DFT results

YVB4 (space group Pbam), r²SCAN geometry, c < a < b setting by DFT-HSE06 → ballistic conductance per area (across the (001) plane) 0.197 ×10¹⁵ S/m², ballistic conductance per area (across the (100) plane) 0.114 ×10¹⁵ S/m², ballistic conductance per area (across the (010) plane) 0.135 ×10¹⁵ S/m², ballistic conductance per area (across the (110) plane) 0.120 ×10¹⁵ S/m², ballistic conductance per area (across the (101) plane) 0.182 ×10¹⁵ S/m², ballistic conductance per area (across the (011) plane) 0.193 ×10¹⁵ S/m²
LuPdIn (space group P-62m) by TASK (remark: not checked against measurements) → ballistic conductance per area (across the (0001) plane) 0.628 ×10¹⁵ S/m², ballistic conductance per area (across the (10-10) plane) 0.331 ×10¹⁵ S/m², ballistic conductance per area (across the (11-20) plane) 0.339 ×10¹⁵ S/m², ballistic conductance per area (across the (10-11) plane) 0.610 ×10¹⁵ S/m², ballistic conductance per area (mean over all planes) 0.481 ×10¹⁵ S/m²
YNb6Sn6 (space group P6/mmm), r2SCAN-optimized geometry by DFT-PBEsol → ballistic conductance per area (across the (0001) plane) 0.123 ×10¹⁵ S/m², ballistic conductance per area (across the (10-10) plane) 0.168 ×10¹⁵ S/m², ballistic conductance per area (across the (11-20) plane) 0.176 ×10¹⁵ S/m², ballistic conductance per area (across the (10-11) plane) 0.163 ×10¹⁵ S/m²
anti-NiAs-type NbN, r2SCAN-optimized geometry by DFT-r2SCAN → ballistic conductance per area (across the (0001) plane) 0.336 ×10¹⁵ S/m², ballistic conductance per area (across the (10-10) plane) 0.267 ×10¹⁵ S/m², ballistic conductance per area (across the (11-20) plane) 0.274 ×10¹⁵ S/m², ballistic conductance per area (across the (10-11) plane) 0.291 ×10¹⁵ S/m²